DFT results

## near-interface N dangling bond with two N-Si back bonds in a nitrided-SiO$_2$/Si(110) stack, 0.3 Å into the amorphous SiO2 from interface 2, total charge +1, reaction: N-H → bare N + H in a nearby bond
HISS results
remark: one path at one site in one model; a carrier stays in the bands, so the reacting atoms have another charge; not checked against measurements
forward barrier: 3.48 eV
reverse barrier: 1.18 eV
reaction energy (final less initial state): 2.30 eV

## near-interface C dangling bond with three Si neighbours at nitrided SiO$_2$ on the (0001) and (000-1) faces of 4H-SiC, 0.9 Å into the 4H-SiC from interface 2, the C face, (000-1), of 4H-SiC against nitrided SiO2, total charge 0, reaction: C• + H2 → C-H + H
LC-ωPBE results
remark: one path at one site in one model; the same calculation in HSE06 missed its lab check
forward barrier: 0.23 eV
reverse barrier: 0.25 eV
reaction energy (final less initial state): -0.02 eV